Computed values

| formula | space group | system | theory | substitution energy [eV] |
|---|---|---|---|---|
| ScPd2Cu | No. 123 | point defect Cd_Pd, 1 in 16 | PBEsol | 2.32 |